DFT results

r2SCAN predicts that YSc2PuO8 (Cmmm) has a net magnetic moment of 0.00 μB/atom.

HSE06 gives Sr2H3Cl (P-3m1) a computed least direct gap of 3.03 eV and a computed band gap with spin-orbit coupling of 2.98 eV.

r2SCAN+rVV10 gives PaHgSrCl6 (P-31c) a quadrupole coupling size (Cl) of 5.82 MHz and a highest NQR line (Cl) of 3.03 MHz.

r2SCAN gives In2NiTi6 (P-62m) a plasma frequency of 1.34 eV, a rms Fermi velocity of 1.44 ×10⁵ m/s, a resistivity times mean free path of 43.0 ×10⁻¹⁶ Ω m², a lowest plasma frequency of 1.10 eV, a highest plasma frequency of 1.72 eV and a resistivity times mean free path along best axis of 29.8 ×10⁻¹⁶ Ω m².

r2SCAN+rVV10 predicts that PtSbTe (Pmn2_1) has an interband ε2 (3 eV) of 22 and an interband ε2 (5 eV) of 8.5.

r2SCAN predicts that La4N3S (R-3m) has a unscreened plasma energy of free electrons of 2.86 eV, a least unscreened plasma energy over polarisations of 1.00 eV, a lowest plasmon of 1.36 eV, an interband onset of 0.39 eV, a width of clear window above plasmon of 0.86 eV and a sunlight absorbed by an opaque piece of 66 %.

r2SCAN shifted to the HSE06 gap gives Be4K10O9 (P-1) a refractive index at 589 nm (at 39° from c) of 1.65, a refractive index at 589 nm (at 34° from a) of 1.65 and a refractive index at 589 nm (at 55° from c) of 1.66.

r2SCAN gives Sr2Pt3O8 (R-3m) a distance to the next valence band of 0.94 eV.

r2SCAN+rVV10 predicts that Ba2TeI (R-3m) has a computed band gap of 0.00 eV.

r2SCAN predicts that W2NbB4 (Immm) has a colour CIELAB (L*) of 86, a colour CIELAB (a*) of -2, a colour CIELAB (b*) of 7 and a colour CIELAB (C*) of 8.

r2SCAN predicts that Ga4Pd7Y3 (C2/m) has an elastic constant (C11) of 179 GPa, an elastic constant (C12) of 91.7 GPa, an elastic constant (C13) of 99.0 GPa, an elastic constant (C22) of 169 GPa, an elastic constant (C23) of 109 GPa and an elastic constant (C33) of 167 GPa.

r2SCAN predicts that In2Au8Cu3 (Cmmm) has a unscreened plasma energy of free electrons of 6.44 eV, a least unscreened plasma energy over polarisations of 6.22 eV, a plasmonic quality −ε1/ε2 at 633 nm of 1.8, a sunlight absorbed by an opaque piece of 23 %, a daylight through a 10 nm film of 38 % and a width of hyperbolic range of 0.00 eV.

r2SCAN gives Al2Au8Mn (P-1) a states at Fermi level with spin-orbit coupling of 0.26 per eV per atom.

r2SCAN+rVV10 gives BaSn3As3 (R-3) a plasma frequency of 1.81 eV, a rms Fermi velocity of 5.37 ×10⁵ m/s, a resistivity times mean free path of 84.5 ×10⁻¹⁶ Ω m², a lowest plasma frequency of 0.67 eV, a highest plasma frequency of 2.17 eV and a resistivity times mean free path along best axis of 59.8 ×10⁻¹⁶ Ω m².

r2SCAN gives FeNb2B2 (Immm) an absorption of a small sphere in water (400 to 700 nm) of 12 μm²/μm³ and an absorption of a small sphere in water (700 to 1350 nm) of 5.0 μm²/μm³.

r2SCAN gives CuAu8In2 (Immm) a mean Bader charge (Cu) of 0.41 e, a mean Bader charge (Au) of -0.28 e and a mean Bader charge (In) of 0.89 e.

r2SCAN predicts that SnAuYS3 (Pnma) has an energy above hull of 26 meV/atom, a cohesive energy of 4.46 eV/atom, a density of 5.75 g/cm³ and a formation energy with spin-orbit coupling of -1.176 eV/atom.

r2SCAN gives CdPd2P2O8 (Fddd) an energy above hull of 0.0 meV/atom, a cohesive energy of 4.68 eV/atom and a density of 5.47 g/cm³.

r2SCAN+U gives MoNa5O5 (C2/m) a mean electron effective mass of 22.00 m_e.

r2SCAN+rVV10 predicts that ZnY6Sb2 (P-62m) has a formation energy of -0.76 eV/atom.

r2SCAN+rVV10 predicts that CeAg2RbCl8 (P-1) has a distance to the next valence band of its spin of 0.02 eV.

r2SCAN+rVV10 gives Sr2GeS4 (Pnma) an electrons per atom (filled shells, Ge 4s) of 1.2, a band centre from the valence band top (filled shells, Ge 4s) of -9.45 eV, an electrons per atom (filled shells, Ge 4p) of 2.2, an electrons per atom (filled shells, S 3p) of 5.0 and a band centre from the valence band top (filled shells, S 3p) of -1.34 eV.

r2SCAN+rVV10 gives C12H14N4O4 (P-1) a volume of 8.6 Å³/atom.

r2SCAN predicts that IrRhMg4La2 (Amm2) has a states at Fermi level with spin-orbit coupling of 0.66 per eV per atom and a cohesive energy with spin-orbit coupling of 3.75 eV/atom.

r2SCAN+U predicts that CsMnN3O6 (R3) has a net magnetic moment of 0.00 μB/atom.

r2SCAN+rVV10 gives BaAs (P-6m2) an elastic constant (C11) of 68.9 GPa, an elastic constant (C12) of 41.1 GPa, an elastic constant (C13) of 14.8 GPa, an elastic constant (C33) of 53.6 GPa and an elastic constant (C44) of 17.8 GPa.

r2SCAN+rVV10 predicts that BiCdSb (C2) has a bulk modulus of 35 GPa.

r2SCAN gives Mg2ZrIn3 (Cmmm) a colour CIELAB (L*) of 82, a colour CIELAB (a*) of 0.00, a colour CIELAB (b*) of -1 and a colour CIELAB (C*) of 1.

r2SCAN gives SnZn2Au4Cu (R-3m) a mean Bader charge (Cu) of 0.36 e, a mean Bader charge (Au) of -0.58 e, a mean Bader charge (Zn) of 0.63 e and a mean Bader charge (Sn) of 0.68 e.

HSE06 gives IrAg3Br2F6 (C2/m) a sizes of the largest moments within atomic spheres (Ir) of 0.84 μB and a sizes of the largest moments within atomic spheres (F) of 0.13 μB.

r2SCAN predicts that NiAuSn2 (P-3m1) has a shear modulus of 40.0 GPa, a Young's modulus of 107 GPa, a Poisson ratio of 0.34, a density of 10.5 g/cm³, a hydrostatic bulk modulus of 110 GPa and a universal anisotropy index of 0.73.

r2SCAN predicts that CuPt4Ti3 (Pmma) has a mean Bader basin volume (Ti) of 9.4 Å³, a mean Bader basin volume (Pt) of 19.8 Å³ and a mean Bader basin volume (Cu) of 11.3 Å³.